Simulation summary

DD-r2SCAN gives Ti on B's site in BN [F-43m] (in its lowest form at each charge) (remark: not checked against measurements) a (+1/0) charge transition level above the VBM of 3.60 eV, a dε(+1/0)/dP, referenced to the VBM of 5 meV/GPa and a pressure coefficient of the (+1/0) transition level relative to the conduction band, as depth below the CBM of -2 meV/GPa.

r2SCAN+rVV10 on r2SCAN geometries gives an excess Ir atom dissolved in porous OSG (SiCOH) at two methyl groups per three Si (mean over cells' lowest sites) (remark: not checked against measurements; the glass is a bond-switching model; inside a band) a (+2/+1) charge transition level above the VBM of -0.55 eV.

DFT-HSE06 gives Si adatom on freestanding monolayer 1T-HfS2 (remark: the carrier is lower when delocalised; such values missed their lab check) a (0/-1) charge transition level above the VBM of 2.34 eV, a (0/-1) charge transition level below the CBM of -0.15 eV and an ε(0/-1) vs. vacuum of -4.72 eV.

G0W0@r2SCAN + r2SCAN relaxation energies predicts that Te-site Pd in paratellurite (tellurium dioxide) (remark: less sure for a partly filled d or f shell; the carriers may be the host's own; a charge may not be stable; the host's gap may be too narrow; a doubtful quasiparticle; not converged with the cell's size; not checked against measurements) has a (+4/+3) charge transition level above the VBM of 0.43 eV.

DFT-r2SCAN gives a defect pair of H in an interstitial position and Hf-site Y in baddeleyite-type hafnium dioxide (in its lowest form at each charge) (remark: the pair may not be bound; not checked against measurements) a (0/-2) charge transition level above the VBM of 3.48 eV, a dε(0/-2)/dP, referenced to the VBM of 15 meV/GPa and a pressure coefficient of the (0/-2) transition level relative to the conduction band, as depth below the CBM of -9 meV/GPa.

DD-RSH-CAM predicts that Al-site Sb in luzonite-type AlGa3As4 (an ordered alloy) has a (+2/+1) charge transition level above the VBM of 0.97 eV, a (+2/+1) charge transition level below the CBM of 0.92 eV, a (+1/0) charge transition level above the VBM of 1.35 eV and a (+1/0) charge transition level below the CBM of 0.54 eV.

DFT-r2SCAN predicts that a defect pair of H in an interstitial position and Zn-site In in wurtzite zinc(II) oxide [P63mc, No. 186] (net spin 1 μB at charge +1 and 0 μB at charge 0, in a metastable form at charge 0) (remark: one charge is never the lowest (negative U); the pair isn't bound at some charges; one charge would lose its carrier to a band; this method missed its lab check) has a (+1/0) charge transition level above the VBM of 1.38 eV and a (+1/0) charge transition level below the CBM of -0.12 eV.

DD-r2SCAN gives a defect pair of Ge-site P and Ge-site Al in alpha-quartz germanium oxide [P3121, No. 152] (in its lowest form at each charge) (remark: its two charges lie on unlike sites or axes; not checked against measurements) a (+1/0) charge transition level above the VBM of 2.11 eV, a dε(+1/0)/dP, referenced to the VBM of 7 meV/GPa and a pressure coefficient of the (+1/0) transition level relative to the conduction band, as depth below the CBM of 40 meV/GPa.

DD-r2SCAN predicts that a defect pair of C-site N and C on the Si site in 3C-silicon carbide [F-43m, No. 216] (in its lowest form at each charge) (remark: not checked against measurements) has a (+1/0) charge transition level above the VBM of 1.82 eV, a dε(+1/0)/dP, referenced to the VBM of 8 meV/GPa and a pressure coefficient of the (+1/0) transition level relative to the conduction band, as depth below the CBM of -10 meV/GPa.

DD-RSH-CAM predicts that Hf-site Zn in HZO (HfZrO4) [P-1, No. 2] (an ordered alloy) has a (0/-2) charge transition level above the VBM of 2.07 eV and a (0/-2) charge transition level below the CBM of 4.46 eV.

r2SCAN with HSE06 band edges gives Ti-site Au in tetragonal lead titanium oxide [P4mm, No. 99] (remark: spin-orbit coupling matters here, and is left out; less sure for a partly filled d or f shell; a charge may not be stable; the host's gap is unsure) a (+1/0) charge transition level above the VBM of 0.34 eV, a (+1/0) charge transition level below the CBM of 2.72 eV, a (0/-1) charge transition level above the VBM of 0.43 eV and a (0/-1) charge transition level below the CBM of 2.62 eV.

DFT-HSE06 gives Ge-site Ru in Ge4Se3S [P-1, No. 2] (an ordered alloy, on the 2i site with 1 S + 2 Se neighbours at a mean 2.53 Å) (remark: less sure for a partly filled d or f shell; a charge may not be stable) a (0/-1) charge transition level above the VBM of 1.11 eV, a (0/-1) charge transition level below the CBM of 0.36 eV, a (-1/-2) charge transition level above the VBM of 1.25 eV and a (-1/-2) charge transition level below the CBM of 0.22 eV.